DFT results

r2SCAN+rVV10 predicts that the ligand transfer O* + TiF4 → O-TiF3* + F*, which hands F to a top Sn atom (originally bonded to 5 O) on adsorbate-free rutile-type SnO2(110) (1.29 nm² cell) (remark: sensitive to the slab's thickness) has a d(F–Sn) of the new bond in the product of 1.92 Å and a d(Ti–O) of the new bond in the product of 1.78 Å.